{"formula": "(013) CoFeHo surface", "sg": "Imma, No. 74", "xc": "DFT-r2SCAN", "E_surf [J m-2]": 1.7}
{"formula": "NiFeSb", "sg": "F-43m, No. 216", "xc": "DFT-r2SCAN", "net magnetic moment μ [μB/atom]": 0.0, "expt.": "saturation moment per atom 0.787 μB (C1_b half-Heusler)"}
{"formula": "Sr10Sb4O3", "sg": "I4/mmm, No. 139", "xc": "anisotropic Eliashberg theory in PBEsol", "Tc (aniso. Eliashberg) [K]": 0.2}
{"formula": "SnP2Se6", "sg": "R3", "xc": "DFT-HSE06", "remark": "or more", "HSE06-calculated hole mass mh along the highest-mass direction [m0]": 50}
{"formula": "Cu2HfSe3", "sg": "C2/m", "xc": "DFT-r2SCAN", "net magnetic moment μ [μB/atom]": 0.0}
{"formula": "Pd6Ag3Ge", "sg": "P21/m", "case": "(001) surface", "xc": "DFT-r2SCAN", "E_surf [J m-2]": 1.3}
{"formula": "In2SrN2", "sg": "R-3m, No. 166", "xc": "DFT-r2SCAN", "formation enthalpy [eV per atom]": -0.5}
{"formula": "Pb2TiO9As2", "sg": "P2_1/c, No. 14", "xc": "DFT-HSE06", "formation enthalpy [eV per atom]": -1.7}
{"formula": "(10-12) Co3Mn2Si surface", "sg": "P-3m1, No. 164", "xc": "DFT-r2SCAN", "E_surf [J m-2]": 2.4}
{"formula": "(0001) GaCo8Hf3 surface", "sg": "R3m, No. 160", "xc": "DFT-r2SCAN", "E_surf [J m-2]": 2.1}
{"formula": "CoLa2CaO6", "sg": "R-3, No. 148", "xc": "DFT-HSE06", "phonon MFP at 50% of cumulative κL at 300 K from the HSE06 Boltzmann transport equation [nm]": 5.2, "relative contribution of four-phonon processes to the scattering of heat-carrying modes at 300 K, from the Boltzmann transport equation with HSE06 [%]": 12.8}
{"formula": "Mo2AlKO8", "sg": "P-3m1, No. 164", "xc": "DFT-r2SCAN", "mass per unit volume [g cm⁻³]": 3.42, "E_hull (compound itself excluded from the hull) [meV/atom]": -15, "atomization energy per atom [eV per atom]": 5.64, "expt.": "density 3.4 g/cm³ (X-ray density)"}
{"formula": "(001) Zr2Sc3N4 surface", "sg": "C2/m, No. 12", "xc": "DFT-r2SCAN", "work function [eV]": 3.5}
{"formula": "Ho2O3", "sg": "Ia-3, No. 206", "xc": "DFT-HSE06", "remark": "4f levels left out", "calculated band gap [eV]": 5.5, "expt.": "band gap 5.3 eV"}
{"formula": "In2Te", "sg": "P-3m1, No. 164", "xc": "Boltzmann equation in the hybrid HSE06", "mode-averaged phonon linewidth normalized by frequency at 300 K with the HSE06 hybrid functional [%]": 9.0}
{"formula": "3R-MoS2", "sg": "R3m", "xc": "G₀W₀@r²SCAN", "G₀W₀ onset energy for fast impact ionization by hot electrons [eV]": 4.94, "calculated G₀W₀ bandgap Eg entering the impact ionisation rates [eV]": 1.39, "hole energy at the onset of rapid impact ionization from G₀W₀ [eV]": 4.4, "G0W0 electron lifetime at 15 eV above the CBM [fs]": 0.46}
{"formula": "chalcopyrite SnMgAs2", "sg": "I-42d, No. 122", "xc": "DFT-HSE06", "calculated direct gap Eg^dir [eV]": 1.30, "calculated Eg (with SOC) [eV]": 1.21}
{"formula": "Hg2Zn2TeS3", "sg": "C2", "case": "(11-1) surface", "xc": "r²SCAN+rVV10", "E_surf [J m-2]": 0.4}
{"formula": "(210) cubic antiperovskite Ca3SbN surface", "xc": "r²SCAN+rVV10", "E_surf [J m-2]": 1.2}
{"formula": "AlInAg2Te4", "sg": "I-4, No. 82", "xc": "DFT-r2SCAN", "formation enthalpy [eV per atom]": -0.4}
{"formula": "Ta2HfTe6", "sg": "C2/m, No. 12", "xc": "r²SCAN+rVV10", "charge-current spin polarization Pj (majority spin positive) [%]": -14, "√⟨v_F²⟩ [10⁵ m/s]": 4.17, "lowest Drude plasma frequency in any crystal direction [eV]": 1.29, "product of bulk resistivity and electron mean free path [10⁻¹⁶ Ω m²]": 27.1, "product of bulk resistivity and mean free path along the most favourable axis [10⁻¹⁶ Ω m²]": 18.2, "product of bulk resistivity and mean free path along the least favourable axis [10⁻¹⁶ Ω m²]": 101.5}
{"formula": "NdFe5Ga7", "sg": "Imm2", "xc": "DFT-r2SCAN", "remark": "4f moments left out", "maximum local magnetic moment [Bohr magnetons]": 2.76, "net magnetization [T]": 0.72, "Fermi-level spin polarization magnitude [%]": 37, "energy of the lowest non-ferromagnetic order relative to the ferromagnetic state [meV per magnetic atom]": 24}
{"formula": "GaNaTeO5", "sg": "C2/c, No. 15", "case": "gap: HSE06, wavelength: 589, thickness: 500", "xc": "r²SCAN with independent particles and HSE06's gap", "spread in the absorption edge across light polarizations [eV]": 0.24, "α at λ = 589 nm [per μm]": 0.00, "photovoltaic efficiency limit for an absorber thickness of 500 nm [%]": 0.0, "ion-clamped dielectric constant within the independent-particle approximation (IPA)": 3.16, "Abbe number": 38.5}
{"formula": "Sn2BaLi3", "sg": "C2/m, No. 12", "xc": "DFT-r2SCAN", "formation enthalpy [eV per atom]": -0.5}
{"formula": "In3S4", "sg": "Fd-3m, No. 227", "xc": "DFT-r2SCAN", "charge-current spin polarization Pj (majority spin positive) [%]": 0.00, "lowest Drude plasma frequency in any crystal direction [eV]": 3.55, "largest principal value of the plasma frequency tensor [eV]": 3.55, "product of bulk resistivity and electron mean free path [10⁻¹⁶ Ω m²]": 23.8, "product of bulk resistivity and mean free path along the most favourable axis [10⁻¹⁶ Ω m²]": 23.8, "product of bulk resistivity and mean free path along the least favourable axis [10⁻¹⁶ Ω m²]": 23.8}
{"formula": "ZrPrN2", "sg": "R-3m, No. 166", "xc": "DFT-r2SCAN", "remark": "4f moments left out", "net magnetic moment μ [μB/atom]": 0.0}
{"formula": "Zr4BaS8", "sg": "R-3m, No. 166", "xc": "DFT-r2SCAN", "plasma energy (minimum over polarisation directions) [eV]": 0.64, "ωp,mid/ωp,max (principal values)": 1, "solar absorptivity of a planar surface [%]": 69, "daylight transmittance at a film thickness of 10 nm [%]": 78, "−Re(ε)/Im(ε) at a wavelength of 633 nm": 0.00, "633 nm reflectivity [%]": 17}
{"formula": "Cd2HgS3", "sg": "Cmc2_1, No. 36", "xc": "DFT-r2SCAN", "shear modulus [GPa]": 16, "Young's modulus of elasticity [GPa]": 44}
{"formula": "ZrTm4N5", "sg": "C2/m, No. 12", "xc": "DFT-r2SCAN", "remark": "4f moments left out", "net magnetic moment μ [μB/atom]": 0.0}
{"formula": "ZnAg2GeS4", "sg": "I-42m, No. 121", "xc": "r²SCAN+rVV10", "vertical energy gap from the conduction band edge to the next band up [eV]": 1.96, "smallest energy separation to the next band among states near the valence band maximum [eV]": 0.00, "hole effective mass in the lightest direction [m0]": 0.79, "mh* along the heaviest direction [m0]": 1.08, "depth of the highest opposite-spin valence state below the valence band maximum [eV]": 0.00, "vertical energy spacing from the valence band edge to the next band below [eV]": 0.00}
{"formula": "Bi3PTe2", "sg": "C2/c, No. 15", "xc": "r²SCAN+rVV10", "cell volume per atom [A^3/atom]": 30}
{"formula": "Nb5Ti", "sg": "C2/m, No. 12", "xc": "DFT-r2SCAN", "net magnetic moment μ [μB/atom]": 0.0}